(001) Pt19Ag6Au5B4 surface in Pm, no. 6 by PET-MAD → machine learning force field (MLFF) energy of nondissociative CO2 adsorption at MLFF-relaxed geometries -0.27 eV